We ran GGA-PBE on scandium tantalate (ScTaO4) in P-4m2 and found that its hole mass (harmonic mean over directions) is 1.264 m_e.

When a two-dimensional (2D) nanosheet of ordered Sb2Se1.5Te1.5 is calculated with r2SCAN meta-GGA (remark: doubtful), the hole mass (harmonic mean over directions) is 1.012 m_e.

When the potassium yttrium tin oxide KYSn2O6 in Amm2 (at 7.5 GPa) is calculated with r2SCAN meta-GGA, the hole mass (harmonic mean over directions) is 1.547 m_e.

We ran WC on SnGe3Se8 in P-4 and found that its hole mass (harmonic mean over directions) is 0.374 m_e.